Computed values

crystal	symmetry	case	functional	remark	result
cubic scandium sesquioxide	-	hydrogen-vacancy pair (H_i–Va_Sc), charge -2, C1 symmetry, atom: the defect's H, with 1 O as neighbours	r²SCAN	-	Einstein frequency along the stiffest axis (all other atoms fixed) 3300 1/cm; single-atom vibrational frequency along the axis of intermediate stiffness with all other atoms frozen 903 1/cm; lowest principal Einstein frequency of the atom with the rest of the lattice held fixed 687 1/cm
sapphire (aluminum(III) oxide)	-	vacancy-silicon pair (Va_Al–Si_Al), charge 0, C3 symmetry, atom: the defect's Si, with 6 O as neighbours	PBEsol at r2SCAN's lattice	-	Einstein frequency along the stiffest axis (all other atoms fixed) 499 1/cm
zinc-blende indium monophosphide	No. 216	oxygen-nitrogen pair (O_P–N_P), charge +1, Cs symmetry, atom: the defect's O, with 3 In as neighbours	r²SCAN	the structure may be metastable in r2SCAN	Einstein frequency along the stiffest axis (all other atoms fixed) 381 1/cm; single-atom vibrational frequency along the axis of intermediate stiffness with all other atoms frozen 380 1/cm; lowest principal Einstein frequency of the atom with the rest of the lattice held fixed 216 1/cm
HfO2	Pca21	Sr on Hf's site next to interstitial H, charge -1, C1 symmetry, atom: the defect's H, with 1 O, 1 Sr and 1 Hf as neighbours	r²SCAN	the structure may be metastable in r2SCAN	Einstein frequency along the stiffest axis (all other atoms fixed) 3483 1/cm; single-atom vibrational frequency along the axis of intermediate stiffness with all other atoms frozen 941 1/cm; lowest principal Einstein frequency of the atom with the rest of the lattice held fixed 795 1/cm
wurtzite ZnO	P63mc	P on O's site, charge 0, Cs symmetry, atom: the defect's P, with 4 Zn as neighbours	r²SCAN	may depend on the cell's size and k-points	Einstein frequency along the stiffest axis (all other atoms fixed) 331 1/cm; single-atom vibrational frequency along the axis of intermediate stiffness with all other atoms frozen 327 1/cm; lowest principal Einstein frequency of the atom with the rest of the lattice held fixed 318 1/cm
hexagonal lanthanum sesquioxide	No. 164	silicon-nitrogen pair (Si_La–N_O), charge -2, at a 6-fold site of O, C1 but nearly Cs symmetry, atom: the defect's N, with 1 Si, 5 La and 4 O as neighbours	r²SCAN	-	Einstein frequency along the stiffest axis (all other atoms fixed) 586 1/cm; single-atom vibrational frequency along the axis of intermediate stiffness with all other atoms frozen 385 1/cm; lowest principal Einstein frequency of the atom with the rest of the lattice held fixed 377 1/cm
wurtzite GaN	P63mc	Al on Ga's site next to interstitial N, charge +1, Cs symmetry, atom: the defect's Al, with 4 N as neighbours	r²SCAN	-	Einstein frequency along the stiffest axis (all other atoms fixed) 510 1/cm; single-atom vibrational frequency along the axis of intermediate stiffness with all other atoms frozen 491 1/cm; lowest principal Einstein frequency of the atom with the rest of the lattice held fixed 431 1/cm
hexagonal boron nitride	-	oxygen-nitrogen pair (O_N–N_B), at the measured lattice, charge +1, Cs symmetry, atom: the defect's N, with 2 N as neighbours	GGA-PBEsol	-	Einstein frequency along the stiffest axis (all other atoms fixed) 984 1/cm
wurtzite aluminium nitride	No. 186	hydrogen-lithium pair (H_i–Li_Al), charge -1, C3v symmetry, atom: the defect's Li, with 1 H, 4 N and 3 Al as neighbours	r²SCAN	-	Einstein frequency along the stiffest axis (all other atoms fixed) 586 1/cm; single-atom vibrational frequency along the axis of intermediate stiffness with all other atoms frozen 579 1/cm; lowest principal Einstein frequency of the atom with the rest of the lattice held fixed 445 1/cm
4H-carborundum	No. 186	pair made of a carbon interstitial and vanadium incorporated on the silicon sublattice, 4H polytype, charge +3, Cs symmetry, atom: the defect's C, with 2 C and 1 V as neighbours	r²SCAN	-	Einstein frequency along the stiffest axis (all other atoms fixed) 1186 1/cm; single-atom vibrational frequency along the axis of intermediate stiffness with all other atoms frozen 723 1/cm; lowest principal Einstein frequency of the atom with the rest of the lattice held fixed 488 1/cm
α-quartz GeO2	P3121	P on Ge's site, charge +1, C2 symmetry, atom: the defect's P, with 4 O as neighbours	r²SCAN	-	Einstein frequency along the stiffest axis (all other atoms fixed) 757 1/cm; single-atom vibrational frequency along the axis of intermediate stiffness with all other atoms frozen 731 1/cm; lowest principal Einstein frequency of the atom with the rest of the lattice held fixed 716 1/cm
zinc-blende GaAs	F-43m	O on As's site next to Si on Ga's site, charge 0, Cs symmetry, atom: the defect's O, with 1 Si and 1 Ga as neighbours	r²SCAN	-	Einstein frequency along the stiffest axis (all other atoms fixed) 738 1/cm; single-atom vibrational frequency along the axis of intermediate stiffness with all other atoms frozen 265 1/cm; lowest principal Einstein frequency of the atom with the rest of the lattice held fixed 211 1/cm